DFT results

Crystal & Space group & System & Method & Remark & Result \\
\hline
aniline adsorbed on amorphous Al2O3 with 7.2 F per nm² & - & non-dissociative adsorption, θ = 0.90 nm⁻² & RPBE-D3//r²SCAN+rVV10 & not checked against measurements; one small patch, and a learned potential made the glass; the surface is metastable, as it has a lower form; a bond of the surface opens & adsorption energy (negative if bound) -1.94 eV \\
Er-doped rutile TiO$_2$ with 1 Er replacing Ti and 1 interstitial H per 8 formula units & - & most stable configuration found, fully relaxed cell, P1 symmetry, parent rutile axes a ≤ b, monodomain response at 0 K and fixed strain & r²SCAN+rVV10 with PBEsol's Born charges and ε∞ & this method missed its lab check; the cell is polar, so this may be a frozen ferroelectric's response; undoped rutile TiO2 comes out much too soft & permittivity between fields of ±1 MV/cm (along c) 74.8; polarization induced by 1 MV/cm (along c, in the stiffer sense) 6.39 μC/cm²; energy density stored at 1 MV/cm (along c, in the stiffer sense) 3.15 J/cm³; polarization induced by 1 MV/cm (along c, in the softer sense) 6.67 μC/cm²; energy density stored at 1 MV/cm (along c, in the softer sense) 3.36 J/cm³ \\
dititanium nitride (Ti$_2$N) & P4$_2$/mnm, tetragonal & substitutional manganese on the nitrogen site (MnN), element-rich limits at μ$_i$ = μ$_i$(pure element) or where a vacancy formation energy reaches zero, other compounds neglected & PBEsol on r²SCAN geometries & not checked against measurements & solution energy (Ti-rich, Mn from bulk Mn) 2.38 eV; solution energy (N-rich, Mn from bulk Mn) 6.80 eV \\
gas-phase dissociative ionization e⁻ + SnMe(NMe2)2 → SnMe(NMe2)⁺ + NMe2 + 2 e⁻ & - & - & PBE0-D3(BJ)//ωB97X-D3(BJ) & not checked against measurements & thermochemical threshold energy at 0 K 8.37 eV \\
BN & F-43m & Mo on B's site, charge +1, 2 unpaired electrons & DFT (r2SCAN) & - & distance from Mo to N (the 4 nearest N) 1.87 Å; stretching force constant between Mo and N (the 4 nearest N) 26.3 eV/Å² \\
Ir adatom on MnP-structured IrSi(011) with Si termination & - & bulk-truncated surface, most stable termination & DFT (r2SCAN) & this method missed its lab check on pure metals' adatoms; the perfect crystal would probably distort at 0 K; a lower path may exist; uses lower magnetic states in which it wasn't relaxed; the crystal distorts easily, so it may depend on the cell & migration barrier (along [100]) 1.78 eV \\
diffusion of the Ti self-interstitial along the coincidence interface of C54 TiSi2(001) with two sheets of graphene & - & matched at 1:4 surface cells, rotated by 0.1°, graphene strained by -2.8% and -3.4%, with a the shortest axis and c the longest & r²SCAN+rVV10 & the same calculation in r2SCAN missed its lab check; an idealized interface; the defect's lowest form includes an antisite, and might come apart & migration barrier (along [110]) 2.72 eV; migration barrier (in the plane, perpendicular to [110]) 2.49 eV \\
gas-phase elimination of an atomic hydrogen anion from BHBr⁻ to leave BBr & - & - & ωB97M-V//ωB97X-D3(BJ) & not checked against measurements & dissociation energy at 0 K 2.87 eV \\
orthorhombic (Pca2_1) Hf$_{0.5}$Zr$_{0.5}$O$_2$(001) ferroelectric capacitor with N-terminated WN(0001) electrodes at zero bias & - & thickness = 8 cation planes, ordered alloy configuration, misfit strain applied to the NiAs-type WN electrodes, abrupt interfaces and a single domain assumed, polarization w.r.t. nonpolar cubic fluorite & PBEsol on r²SCAN+rVV10 geometries & the same calculation in r2SCAN+rVV10 missed its lab check; the electrode is strained by up to 7.2%; the relaxation didn't fully converge; an electrode reconstructed; includes any change in the interface's bonding & change in the electron barrier on polarization switching (pointing away from the electrode minus toward it) -1.35 eV \\
YS⁺ → S⁺ + Y (gas phase) & - & - & ωB97M-V//ωB97X-D3(BJ) & not checked against measurements; an atom's spin-orbit lowering may be too small & dissociation energy at 0 K 9.27 eV \\
H$_2$* + Cl* → HCl* + H* step on the Si-terminated (111) facet of NiSi$_2$ & - & - & harmonic transition-state theory on rev-vdW-DF2 & this method missed its lab check on barriers & log10 of the forward rate constant in s⁻¹ (200 °C, per site at unit coverages) -2.9; log10 of the forward rate constant in s⁻¹ (300 °C, per site at unit coverages) -0.9; log10 of the forward rate constant in s⁻¹ (400 °C, per site at unit coverages) 0.6; log10 of the backward rate constant in s⁻¹ (300 °C, per site at unit coverages) 8.9 \\
HCHO adsorbed on Mo/Si-terminated tetragonal MoSi2(110) & - & - & optB88-vdW//rev-vdW-DF2 & the same calculation in rev-vdW-DF2 missed its lab check & adsorption energy (negative if bound) -1.90 eV; formation energy (against CH4(g), H2O(g) and H2(g)) 0.37 eV \\
amorphous InGaZnO4 (cooled at 270 K/ps) & - & Zn atom (bonded to 4 O; 3.54 Å from the defect) at interstitial H (charge -1; as H on metal; nearest metals Zn at 1.6 Å, In at 1.8 Å, Ga at 2.5 Å, Zn at 3.0 Å and In at 3.2 Å) & DFT (r2SCAN) & such values missed their lab check; a learned potential made the glass; usually not the lowest form at this charge & quadrupole coupling C_Q of ⁶⁷Zn 20.0 MHz; field-gradient asymmetry η 0.52 \\
amorphous In-Ga-O with In:Ga = 3:1 & - & O atom (bonded to 4 In; 3.94 Å from the defect) at an O vacancy (charge 0; the missing O was bonded to 1 In and 2 Ga; nearest metals Ga at 1.5 Å, In at 1.9 Å, Ga at 2.4 Å, Ga at 2.7 Å and Ga at 3.5 Å) & LAK on r²SCAN geometries & such values missed their lab check; a learned potential made the glass & quadrupole coupling C_Q of ¹⁷O 3.29 MHz \\
gas-phase reaction SiCl(OH)3 → SiCl(OH)2 + OH & - & - & a collision-limit estimate on ωB97M-V//PBE0-D3(BJ) & not checked against measurements & log10 of an upper bound on the high-pressure rate constant in s⁻¹ (200 °C) -43.8; log10 of an upper bound on the high-pressure rate constant in s⁻¹ (300 °C) -33.0; log10 of an upper bound on the high-pressure rate constant in s⁻¹ (400 °C) -25.4 \\
a-SiBCN containing 8 at.% H (Si$_{28}$B$_{24}$N$_{54}$C$_8$H$_{10}$ cell) & - & reaction B-N + H2 → B-H + H-N of one molecule with one B-N bond, at one 1.4 Å bond picked as typical, with the attacked B bonded to 2 N and 1 C, and the leaving N to 1 H, 1 B and 1 Si at angles of 120° and 123° to the bond & PBE0-D3(BJ) on r²SCAN+rVV10 geometries & barely checked against measurements; the glass is a bond-switching model; this glass's gap and easiest reactions may be those of defects; probably about 0.2 eV too low, to judge by coupled cluster on molecules; the attacked bond doesn't fully break & transition-state energy (relative to the free gas and the empty glass) 1.84 eV; activation barrier (from the molecule's lowest state beside the bond) 2.00 eV \\